Calculated properties

| crystal | case | functional | remark | grafting energy per molecule from the vapour onto the ungrafted surface (favourable when negative) [eV] | areal reaction energy ΔE/A (uncoated surface and gas as reference, ΔE < 0 favorable) [eV/nm²] | substrate work function before coating [eV] |
|---|---|---|---|---|---|---|
| bare Ru(0001) surface | ordered monolayer of the sulfonic acid C12H26O3S (R-SO3H → RSO3* + ½ H2, R = dodecyl), coverage 4.54 molecules nm⁻², 2 per surface cell | rev-vdW-DF2 | not checked against measurements | -2.75 | -12.5 | 5.34 |